First-principles data

Within HSE06-D3(BJ)//r2SCAN+rVV10, the etch step (*O)3SiF + HCl(g) → (*O)2SiClF + *OH (HCl breaking the Si-O back bond) on amorphous SiO2 with a surface concentration of 1.4 free –OH sites/nm² (at the Si that starts bonded to F at 1.58, O at 1.62, O at 1.64 and O at 1.66 Å, whose 1.66 Å bond breaks, 1.45 nm² cell) (remark: one patch of a glass that a learned potential made; one site of one small amorphous model; the surface is metastable, as it has a lower form) is found to have a calculated gap of the thin slab with its surface states (before the step) of 6.88 eV, a highest occupied level of the slab (before the step, relative to vacuum) of -8.99 eV, a lowest unoccupied level of the slab (before the step, relative to vacuum) of -2.11 eV, a calculated gap of the thin slab with its surface states (at the transition state) of 5.87 eV and a calculated gap of the thin slab with its surface states (with the products adsorbed) of 7.14 eV.

The reaction ZrCl4 → ZrCl3* + Cl* (dissociative adsorption) on bare Si(100), with buckled dimers (p(2×2)) (1.18 nm² cell) was studied in HSE06-D3(BJ)//r2SCAN+rVV10 (remark: its k-points omit Γ, so the gap may be too wide; the saddle covers only a later part of the step), where its calculated gap of the thin slab with its surface states (at the transition state) equals 0.97 eV.